Computed values

| formula | symmetry | theory | result |
|---|---|---|---|
| monoclinic TlIn2AlS4 | C2/c | r2SCAN | density ρ 4.50 g/cm³; decomposition energy (negative if stable) 65 meV per atom; atomization energy per atom 3.60 eV atom⁻¹ |
| tetragonal ZrAu4Al2 | I4/mmm | r2SCAN | density ρ 12.65 g/cm³; decomposition energy (negative if stable) 77 meV per atom; atomization energy per atom 4.24 eV atom⁻¹; Fermi-level density of states 0.37 per eV per atom |
| SnTaS4 | P3m1 | r2SCAN | density ρ 5.27 g/cm³; decomposition energy (negative if stable) 64 meV per atom; atomization energy per atom 4.62 eV atom⁻¹ |
| monoclinic CsRbWMo2Tc3Sb3Se3 | P2_1/m | r2SCAN+rVV10 | density ρ 6.78 g/cm³; decomposition energy (negative if stable) 70 meV per atom; atomization energy per atom 4.65 eV atom⁻¹ |
| NaMg26Se26I | F-43m | HSEsol | density ρ 3.31 g/cm³; decomposition energy (negative if stable) 64 meV per atom |
| orthorhombic RhPdZnBi | Cmcm | PBEsol | density ρ 11.98 g/cm³; decomposition energy (negative if stable) 68 meV per atom; Fermi-level density of states 0.42 per eV per atom |
| Cu14MgHg6In13BS35 | P1 | r2SCANh | density ρ 5.19 g/cm³; decomposition energy (negative if stable) 28 meV per atom |
| Ca2Pd3O5 | Cmmm | r2SCAN | density ρ 6.66 g/cm³; decomposition energy (negative if stable) 50 meV per atom; atomization energy per atom 4.74 eV atom⁻¹ |